DFT results

According to PBE, a neutral vacant silicon site in α-cristobalite silicon dioxide (P4_12_12) (24-atom host supercell) has a cell spin magnetic moment of 3.999 μ_B.